First-principles data

Crystal  Space group  Case  Functional  DOS within ~0.4 eV of EF [states/eV per atom]
C40 NbSi2  -  silicon-site arsenic, 5.56% As  GGA-PBEsol  0.329
WNbS2Se2  P3m1  neutral Se-on-S antisite (next to 3 Nb), 24-atom cell  LDA  0.381